DFT results

| compound | space group | case | functional | remark | result |
|---|---|---|---|---|---|
| Ti2HfCN2 | Imm2 | - | PBEsol | - | E_f -1.59 eV per atom |
| NbWS3Te | P3m1 | Se(S) (site 1 of 3), 1 in 12 | PBEsol | doubtful | density of states N(E) averaged over approximately EF ± 0.4 eV 0.499 states/eV per atom |